Computed values

## strontium beryllium arsenide (SrBe₂As₂) [I4/mmm], temperature: 300, grain: 50
Boltzmann equation in PET-MAD, on a structure that the potential relaxed and DFT didn't results
mean lattice thermal conductivity at 300 K by the Boltzmann equation in a learned potential: 8.01 W/(m K)
lattice thermal conductivity in its best direction at 300 K by the Boltzmann equation in a learned potential: 10.04 W/(m K)
lattice thermal conductivity in its worst direction at 300 K by the Boltzmann equation in a learned potential: 3.94 W/(m K)
ratio of the best direction's lattice thermal conductivity to the worst's at 300 K by the Boltzmann equation in a learned potential: 2.55
mean lattice thermal conductivity with one isotope of each element at 300 K by the Boltzmann equation in a learned potential: 8.03 W/(m K)
mean width of the phonons, as a share of their frequency, at 300 K by the Boltzmann equation in a learned potential: 1.3 %

## Ga₃AsS₃ [Pmm2], temperature: 300
Boltzmann equation in PET-MAD, on a structure that the potential relaxed and DFT didn't results
mean lattice thermal conductivity at 300 K by the Boltzmann equation in a learned potential: 13.67 W/(m K)
lattice thermal conductivity in its best direction at 300 K by the Boltzmann equation in a learned potential: 19.30 W/(m K)
lattice thermal conductivity in its worst direction at 300 K by the Boltzmann equation in a learned potential: 10.73 W/(m K)
ratio of the best direction's lattice thermal conductivity to the worst's at 300 K by the Boltzmann equation in a learned potential: 1.80
mean lattice thermal conductivity with one isotope of each element at 300 K by the Boltzmann equation in a learned potential: 13.91 W/(m K)
mean width of the phonons, as a share of their frequency, at 300 K by the Boltzmann equation in a learned potential: 0.9 %

## Na2HgHfO4 [P2/c], temperature: 300
Boltzmann equation in PET-MAD, on a structure that the potential relaxed and DFT didn't results
mean lattice thermal conductivity at 300 K by the Boltzmann equation in a learned potential: 1.96 W/(m K)
lattice thermal conductivity in its best direction at 300 K by the Boltzmann equation in a learned potential: 2.31 W/(m K)
lattice thermal conductivity in its worst direction at 300 K by the Boltzmann equation in a learned potential: 1.75 W/(m K)
ratio of the best direction's lattice thermal conductivity to the worst's at 300 K by the Boltzmann equation in a learned potential: 1.32
mean lattice thermal conductivity with one isotope of each element at 300 K by the Boltzmann equation in a learned potential: 1.96 W/(m K)
mean width of the phonons, as a share of their frequency, at 300 K by the Boltzmann equation in a learned potential: 6.2 %

## lutetium cobalt aluminum oxide (LuCo₂AlO₆) [Cmcm], temperature: 300
Boltzmann equation in PET-MAD, on a structure that the potential relaxed and DFT didn't results
mean lattice thermal conductivity at 300 K by the Boltzmann equation in a learned potential: 21.76 W/(m K)
lattice thermal conductivity in its best direction at 300 K by the Boltzmann equation in a learned potential: 26.82 W/(m K)
lattice thermal conductivity in its worst direction at 300 K by the Boltzmann equation in a learned potential: 11.97 W/(m K)
ratio of the best direction's lattice thermal conductivity to the worst's at 300 K by the Boltzmann equation in a learned potential: 2.24
mean lattice thermal conductivity with one isotope of each element at 300 K by the Boltzmann equation in a learned potential: 21.78 W/(m K)
mean width of the phonons, as a share of their frequency, at 300 K by the Boltzmann equation in a learned potential: 0.8 %

## λ-Ta2O5 [Pbam], temperature: 300
Boltzmann equation in PET-MAD, on a structure that the potential relaxed and DFT didn't results
mean lattice thermal conductivity at 300 K by the Boltzmann equation in a learned potential: 6.91 W/(m K)
lattice thermal conductivity in its best direction at 300 K by the Boltzmann equation in a learned potential: 10.84 W/(m K)
lattice thermal conductivity in its worst direction at 300 K by the Boltzmann equation in a learned potential: 4.68 W/(m K)
ratio of the best direction's lattice thermal conductivity to the worst's at 300 K by the Boltzmann equation in a learned potential: 2.32
mean lattice thermal conductivity with one isotope of each element at 300 K by the Boltzmann equation in a learned potential: 6.91 W/(m K)
mean width of the phonons, as a share of their frequency, at 300 K by the Boltzmann equation in a learned potential: 3.8 %
lab value: Ta2O5 (phase not stated): thermal conductivity = 0.12 W/(m K) (cross-plane, 0.5-2.0 um sputtered film on silicon)

## CaI2 [C2/c], temperature: 300
Boltzmann equation in PET-MAD, on a structure that the potential relaxed and DFT didn't results
mean lattice thermal conductivity at 300 K by the Boltzmann equation in a learned potential: 0.67 W/(m K)
lattice thermal conductivity in its best direction at 300 K by the Boltzmann equation in a learned potential: 0.94 W/(m K)
lattice thermal conductivity in its worst direction at 300 K by the Boltzmann equation in a learned potential: 0.44 W/(m K)
ratio of the best direction's lattice thermal conductivity to the worst's at 300 K by the Boltzmann equation in a learned potential: 2.16
mean lattice thermal conductivity with one isotope of each element at 300 K by the Boltzmann equation in a learned potential: 0.67 W/(m K)
mean width of the phonons, as a share of their frequency, at 300 K by the Boltzmann equation in a learned potential: 3.3 %

## AgRhO2 [R-3m], temperature: 300
Boltzmann equation in PET-MAD, on a structure that the potential relaxed and DFT didn't results
mean lattice thermal conductivity at 300 K by the Boltzmann equation in a learned potential: 56.11 W/(m K)
lattice thermal conductivity in its best direction at 300 K by the Boltzmann equation in a learned potential: 63.24 W/(m K)
lattice thermal conductivity in its worst direction at 300 K by the Boltzmann equation in a learned potential: 41.86 W/(m K)
ratio of the best direction's lattice thermal conductivity to the worst's at 300 K by the Boltzmann equation in a learned potential: 1.51
mean lattice thermal conductivity with one isotope of each element at 300 K by the Boltzmann equation in a learned potential: 56.83 W/(m K)
mean width of the phonons, as a share of their frequency, at 300 K by the Boltzmann equation in a learned potential: 0.8 %

## PaNSe [P4/nmm], temperature: 300
Boltzmann equation in PET-MAD, on a structure that the potential relaxed and DFT didn't results
mean lattice thermal conductivity at 300 K by the Boltzmann equation in a learned potential: 9.86 W/(m K)
lattice thermal conductivity in its best direction at 300 K by the Boltzmann equation in a learned potential: 13.96 W/(m K)
lattice thermal conductivity in its worst direction at 300 K by the Boltzmann equation in a learned potential: 1.65 W/(m K)
ratio of the best direction's lattice thermal conductivity to the worst's at 300 K by the Boltzmann equation in a learned potential: 8.46
mean lattice thermal conductivity with one isotope of each element at 300 K by the Boltzmann equation in a learned potential: 10.05 W/(m K)
mean width of the phonons, as a share of their frequency, at 300 K by the Boltzmann equation in a learned potential: 1.0 %

## Ga₂BaSe₂S₂ [Cccm], temperature: 300
Boltzmann equation in PET-MAD, on a structure that the potential relaxed and DFT didn't results
mean lattice thermal conductivity at 300 K by the Boltzmann equation in a learned potential: 2.72 W/(m K)
lattice thermal conductivity in its best direction at 300 K by the Boltzmann equation in a learned potential: 4.63 W/(m K)
lattice thermal conductivity in its worst direction at 300 K by the Boltzmann equation in a learned potential: 1.63 W/(m K)
ratio of the best direction's lattice thermal conductivity to the worst's at 300 K by the Boltzmann equation in a learned potential: 2.85
mean lattice thermal conductivity with one isotope of each element at 300 K by the Boltzmann equation in a learned potential: 2.76 W/(m K)
mean width of the phonons, as a share of their frequency, at 300 K by the Boltzmann equation in a learned potential: 1.8 %

## CuSrO₂Cl [Cmme], temperature: 300
Boltzmann equation in PET-MAD, on a structure that the potential relaxed and DFT didn't results
mean lattice thermal conductivity at 300 K by the Boltzmann equation in a learned potential: 4.74 W/(m K)
lattice thermal conductivity in its best direction at 300 K by the Boltzmann equation in a learned potential: 11.16 W/(m K)
lattice thermal conductivity in its worst direction at 300 K by the Boltzmann equation in a learned potential: 1.11 W/(m K)
ratio of the best direction's lattice thermal conductivity to the worst's at 300 K by the Boltzmann equation in a learned potential: 10.07
mean lattice thermal conductivity with one isotope of each element at 300 K by the Boltzmann equation in a learned potential: 4.85 W/(m K)
mean width of the phonons, as a share of their frequency, at 300 K by the Boltzmann equation in a learned potential: 3.9 %

## calcium nickel fluoride (CaNiF₆) [R3̄], temperature: 300
Boltzmann equation in PET-MAD (on a structure that the potential relaxed and DFT didn't) results
mean lattice thermal conductivity at 300 K by the Boltzmann equation in a learned potential: 2.00 W/(m K)
lattice thermal conductivity in its best direction at 300 K by the Boltzmann equation in a learned potential: 2.50 W/(m K)
lattice thermal conductivity in its worst direction at 300 K by the Boltzmann equation in a learned potential: 1.70 W/(m K)
ratio of the best direction's lattice thermal conductivity to the worst's at 300 K by the Boltzmann equation in a learned potential: 1.44
mean lattice thermal conductivity with one isotope of each element at 300 K by the Boltzmann equation in a learned potential: 2.00 W/(m K)
mean width of the phonons, as a share of their frequency, at 300 K by the Boltzmann equation in a learned potential: 5.6 %

## strontium mercury sulfide (SrHgS₂) [Pnnm], temperature: 300
Boltzmann equation in PET-MAD (on a structure that the potential relaxed and DFT didn't) results
mean lattice thermal conductivity at 300 K by the Boltzmann equation in a learned potential: 3.60 W/(m K)
lattice thermal conductivity in its best direction at 300 K by the Boltzmann equation in a learned potential: 4.20 W/(m K)
lattice thermal conductivity in its worst direction at 300 K by the Boltzmann equation in a learned potential: 3.20 W/(m K)
ratio of the best direction's lattice thermal conductivity to the worst's at 300 K by the Boltzmann equation in a learned potential: 1.32
mean lattice thermal conductivity with one isotope of each element at 300 K by the Boltzmann equation in a learned potential: 3.70 W/(m K)
mean width of the phonons, as a share of their frequency, at 300 K by the Boltzmann equation in a learned potential: 2.4 %

## RhSbS [P2₁3], temperature: 300
Boltzmann equation in PET-MAD, on a structure that the potential relaxed and DFT didn't results
mean lattice thermal conductivity at 300 K by the Boltzmann equation in a learned potential: 16.87 W/(m K)
lattice thermal conductivity in its best direction at 300 K by the Boltzmann equation in a learned potential: 16.87 W/(m K)
lattice thermal conductivity in its worst direction at 300 K by the Boltzmann equation in a learned potential: 16.87 W/(m K)
ratio of the best direction's lattice thermal conductivity to the worst's at 300 K by the Boltzmann equation in a learned potential: 1.00
mean lattice thermal conductivity with one isotope of each element at 300 K by the Boltzmann equation in a learned potential: 17.01 W/(m K)
mean width of the phonons, as a share of their frequency, at 300 K by the Boltzmann equation in a learned potential: 0.4 %

## thallium hafnium selenide (Tl₄HfSe₄) [C2/m], temperature: 300
Boltzmann equation in PET-MAD, on a structure that the potential relaxed and DFT didn't results
mean lattice thermal conductivity at 300 K by the Boltzmann equation in a learned potential: 0.69 W/(m K)
lattice thermal conductivity in its best direction at 300 K by the Boltzmann equation in a learned potential: 1.11 W/(m K)
lattice thermal conductivity in its worst direction at 300 K by the Boltzmann equation in a learned potential: 0.43 W/(m K)
ratio of the best direction's lattice thermal conductivity to the worst's at 300 K by the Boltzmann equation in a learned potential: 2.60
mean lattice thermal conductivity with one isotope of each element at 300 K by the Boltzmann equation in a learned potential: 0.69 W/(m K)
mean width of the phonons, as a share of their frequency, at 300 K by the Boltzmann equation in a learned potential: 4.1 %

## Ca6PbSI6Cl6 [R-3], temperature: 300
Boltzmann equation in PET-MAD, on a structure that the potential relaxed and DFT didn't results
mean lattice thermal conductivity at 300 K by the Boltzmann equation in a learned potential: 0.61 W/(m K)
lattice thermal conductivity in its best direction at 300 K by the Boltzmann equation in a learned potential: 0.72 W/(m K)
lattice thermal conductivity in its worst direction at 300 K by the Boltzmann equation in a learned potential: 0.56 W/(m K)
ratio of the best direction's lattice thermal conductivity to the worst's at 300 K by the Boltzmann equation in a learned potential: 1.29
mean lattice thermal conductivity with one isotope of each element at 300 K by the Boltzmann equation in a learned potential: 0.62 W/(m K)
mean width of the phonons, as a share of their frequency, at 300 K by the Boltzmann equation in a learned potential: 4.5 %

## half-Heusler CdLiAs [F4̄3m], temperature: 300, grain: 50
Boltzmann equation in PET-MAD, on a structure that the potential relaxed and DFT didn't results
mean lattice thermal conductivity at 300 K by the Boltzmann equation in a learned potential: 6.58 W/(m K)
lattice thermal conductivity in its best direction at 300 K by the Boltzmann equation in a learned potential: 6.58 W/(m K)
lattice thermal conductivity in its worst direction at 300 K by the Boltzmann equation in a learned potential: 6.58 W/(m K)
ratio of the best direction's lattice thermal conductivity to the worst's at 300 K by the Boltzmann equation in a learned potential: 1.00
mean lattice thermal conductivity with one isotope of each element at 300 K by the Boltzmann equation in a learned potential: 6.87 W/(m K)
mean width of the phonons, as a share of their frequency, at 300 K by the Boltzmann equation in a learned potential: 2.2 %

## LaSBr [P2₁/c], temperature: 300
Boltzmann equation in PET-MAD, on a structure that the potential relaxed and DFT didn't results
mean lattice thermal conductivity at 300 K by the Boltzmann equation in a learned potential: 1.52 W/(m K)
lattice thermal conductivity in its best direction at 300 K by the Boltzmann equation in a learned potential: 1.74 W/(m K)
lattice thermal conductivity in its worst direction at 300 K by the Boltzmann equation in a learned potential: 1.19 W/(m K)
ratio of the best direction's lattice thermal conductivity to the worst's at 300 K by the Boltzmann equation in a learned potential: 1.46
mean lattice thermal conductivity with one isotope of each element at 300 K by the Boltzmann equation in a learned potential: 1.53 W/(m K)
mean width of the phonons, as a share of their frequency, at 300 K by the Boltzmann equation in a learned potential: 2.6 %

## palladium platinum tin sulfide (PdPtSnS₆) [P3m1], temperature: 300
Boltzmann equation in PET-MAD, on a structure that the potential relaxed and DFT didn't results
mean lattice thermal conductivity at 300 K by the Boltzmann equation in a learned potential: 43.91 W/(m K)
lattice thermal conductivity in its best direction at 300 K by the Boltzmann equation in a learned potential: 65.48 W/(m K)
lattice thermal conductivity in its worst direction at 300 K by the Boltzmann equation in a learned potential: 0.77 W/(m K)
ratio of the best direction's lattice thermal conductivity to the worst's at 300 K by the Boltzmann equation in a learned potential: 84.54
mean lattice thermal conductivity with one isotope of each element at 300 K by the Boltzmann equation in a learned potential: 47.18 W/(m K)
mean width of the phonons, as a share of their frequency, at 300 K by the Boltzmann equation in a learned potential: 0.8 %

## calcium beryllium arsenide (CaBe₂As₂) [P3̄m1], temperature: 300, grain: 50
Boltzmann equation in PET-MAD, on a structure that the potential relaxed and DFT didn't results
mean lattice thermal conductivity at 300 K by the Boltzmann equation in a learned potential: 22.66 W/(m K)
lattice thermal conductivity in its best direction at 300 K by the Boltzmann equation in a learned potential: 26.96 W/(m K)
lattice thermal conductivity in its worst direction at 300 K by the Boltzmann equation in a learned potential: 14.05 W/(m K)
ratio of the best direction's lattice thermal conductivity to the worst's at 300 K by the Boltzmann equation in a learned potential: 1.92
mean lattice thermal conductivity with one isotope of each element at 300 K by the Boltzmann equation in a learned potential: 22.97 W/(m K)
mean width of the phonons, as a share of their frequency, at 300 K by the Boltzmann equation in a learned potential: 0.7 %

## zinc sulfide (ZnS) [P4₂/mnm], temperature: 300
Boltzmann equation in PET-MAD, on a structure that the potential relaxed and DFT didn't results
mean lattice thermal conductivity at 300 K by the Boltzmann equation in a learned potential: 14.78 W/(m K)
lattice thermal conductivity in its best direction at 300 K by the Boltzmann equation in a learned potential: 17.70 W/(m K)
lattice thermal conductivity in its worst direction at 300 K by the Boltzmann equation in a learned potential: 13.33 W/(m K)
ratio of the best direction's lattice thermal conductivity to the worst's at 300 K by the Boltzmann equation in a learned potential: 1.33
mean lattice thermal conductivity with one isotope of each element at 300 K by the Boltzmann equation in a learned potential: 15.50 W/(m K)
mean width of the phonons, as a share of their frequency, at 300 K by the Boltzmann equation in a learned potential: 1.9 %
lab value: ZnS (F-43m): thermal conductivity = 27 W/(m K) (m-ZnS grade)

## barium thorium oxide (BaThO₃) [Pnma], temperature: 300
Boltzmann equation in PET-MAD, on a structure that the potential relaxed and DFT didn't results
mean lattice thermal conductivity at 300 K by the Boltzmann equation in a learned potential: 1.74 W/(m K)
lattice thermal conductivity in its best direction at 300 K by the Boltzmann equation in a learned potential: 1.78 W/(m K)
lattice thermal conductivity in its worst direction at 300 K by the Boltzmann equation in a learned potential: 1.71 W/(m K)
ratio of the best direction's lattice thermal conductivity to the worst's at 300 K by the Boltzmann equation in a learned potential: 1.04
mean lattice thermal conductivity with one isotope of each element at 300 K by the Boltzmann equation in a learned potential: 1.74 W/(m K)
mean width of the phonons, as a share of their frequency, at 300 K by the Boltzmann equation in a learned potential: 5.9 %

## orthorhombic VInO₄, temperature: 300
Boltzmann equation in PET-MAD, on a structure that the potential relaxed and DFT didn't results
mean lattice thermal conductivity at 300 K by the Boltzmann equation in a learned potential: 12.10 W/(m K)
lattice thermal conductivity in its best direction at 300 K by the Boltzmann equation in a learned potential: 15.23 W/(m K)
lattice thermal conductivity in its worst direction at 300 K by the Boltzmann equation in a learned potential: 9.95 W/(m K)
ratio of the best direction's lattice thermal conductivity to the worst's at 300 K by the Boltzmann equation in a learned potential: 1.53
mean lattice thermal conductivity with one isotope of each element at 300 K by the Boltzmann equation in a learned potential: 12.12 W/(m K)
mean width of the phonons, as a share of their frequency, at 300 K by the Boltzmann equation in a learned potential: 1.6 %

## ordered BaHf₀.₅Ti₀.₅O₃ [Fm3̄m], temperature: 300
Boltzmann equation in PET-MAD, on a structure that the potential relaxed and DFT didn't results
mean lattice thermal conductivity at 300 K by the Boltzmann equation in a learned potential: 7.02 W/(m K)
lattice thermal conductivity in its best direction at 300 K by the Boltzmann equation in a learned potential: 7.02 W/(m K)
lattice thermal conductivity in its worst direction at 300 K by the Boltzmann equation in a learned potential: 7.02 W/(m K)
ratio of the best direction's lattice thermal conductivity to the worst's at 300 K by the Boltzmann equation in a learned potential: 1.00
mean lattice thermal conductivity with one isotope of each element at 300 K by the Boltzmann equation in a learned potential: 7.04 W/(m K)
mean width of the phonons, as a share of their frequency, at 300 K by the Boltzmann equation in a learned potential: 2.7 %

## InF3 [R-3c], temperature: 300
Boltzmann equation in PET-OMAD (on a structure that the potential relaxed and DFT didn't) results
mean lattice thermal conductivity at 300 K by the Boltzmann equation in a learned potential: 4.20 W/(m K)
lattice thermal conductivity in its best direction at 300 K by the Boltzmann equation in a learned potential: 5.70 W/(m K)
lattice thermal conductivity in its worst direction at 300 K by the Boltzmann equation in a learned potential: 3.40 W/(m K)
ratio of the best direction's lattice thermal conductivity to the worst's at 300 K by the Boltzmann equation in a learned potential: 1.66
mean lattice thermal conductivity with one isotope of each element at 300 K by the Boltzmann equation in a learned potential: 4.20 W/(m K)
mean width of the phonons, as a share of their frequency, at 300 K by the Boltzmann equation in a learned potential: 4.7 %